Calculated properties

Formula & Symmetry & Theory & Calculated density [g/cm³] & Decomposition energy (negative if stable) [meV/atom] & E$_{coh}$ [eV atom⁻¹] & N(E$_F$) [per eV per atom] \\
\hline
Ba5 Ga2 & Ibam, orthorhombic & r²SCAN+rVV10 & 4.85 & 17 & 2.74 & 0.16 \\